| compound | symmetry | method | remark | energy of mixing from TeSe2 and NbSe2 in the C2/m structure [meV/atom] |
|---|---|---|---|---|
| Nb3TeSe8 | C2/m | DFT (LDA) | doubtful: it includes the strain energy of another functional's geometry | 75.67 |
| NbTe3Se8 | C2/m | HSE06+D3(BJ) | doubtful: the cell and its end members may not have kept one structure | 58.45 |